At the r²SCAN level, PrFe2Si2 (I4/mmm) shows a Curie temperature T<sub>C</sub> neglecting the 4f magnetic moments of 824 K, a magnetic ordering temperature in the mean-field approximation with 4f moments omitted of 1370 K, a θ<sub>CW</sub> without 4f moments of 1370 K and a width of the magnon spectrum of 620 meV. According to r²SCAN, Dy1 Fe2 Ge2 (I4/mmm) has a Curie temperature T<sub>C</sub> neglecting the 4f magnetic moments of 1100 K, a magnetic ordering temperature in the mean-field approximation with 4f moments omitted of 1690 K, a θ<sub>CW</sub> without 4f moments of 1690 K and a width of the magnon spectrum of 677 meV. At the r²SCAN+U level, TiNdO<sub>3</sub> (Pnma) shows a Curie temperature T<sub>C</sub> neglecting the 4f magnetic moments of 38 K, a magnetic ordering temperature in the mean-field approximation with 4f moments omitted of 53 K, a θ<sub>CW</sub> without 4f moments of 53 K, a width of the magnon spectrum of 52 meV, a spin wave stiffness D of 74 meV Å² and an A<sub>ex</sub> of 0.48 pJ/m. According to r²SCAN+U, V<sub>2</sub>Er<sub>2</sub>O<sub>7</sub> (Fd-3m) has a Curie temperature T<sub>C</sub> neglecting the 4f magnetic moments of 60 K, a magnetic ordering temperature in the mean-field approximation with 4f moments omitted of 87 K, a θ<sub>CW</sub> without 4f moments of 87 K, a width of the magnon spectrum of 60 meV, a spin wave stiffness D of 106 meV Å² and an A<sub>ex</sub> of 0.69 pJ/m. At the r²SCAN level, TbFe2Si2 (I4/mmm) shows a Curie temperature T<sub>C</sub> neglecting the 4f magnetic moments of 964 K, a magnetic ordering temperature in the mean-field approximation with 4f moments omitted of 1590 K, a θ<sub>CW</sub> without 4f moments of 1590 K and a width of the magnon spectrum of 711 meV. According to r²SCAN, AuNi<sub>4</sub>Ho (F-43m) has a Curie temperature T<sub>C</sub> neglecting the 4f magnetic moments of 122 K, a magnetic ordering temperature in the mean-field approximation with 4f moments omitted of 217 K, a θ<sub>CW</sub> without 4f moments of 217 K and a width of the magnon spectrum of 519 meV.